Simulation summary

GGA-PBEsol predicts that Ge5SiN8 in Pm (+1% biaxial strain in the (100) plane) has a calculated minimum direct band gap of 2.373 eV. r²SCAN predicts that ordered Sc0.25In0.5Ga0.25N in #8 (on the lattice of AlIn2GaN4) has a calculated minimum direct band gap of 1.517 eV. HSEsol gives Na4PbCTe in #160 a calculated minimum direct band gap of 1.725 eV. HSE gives Ga2AsBi in #115 (-2.25% biaxial strain in the (110) plane, other dimensions held) a calculated minimum direct band gap of 0.180 eV.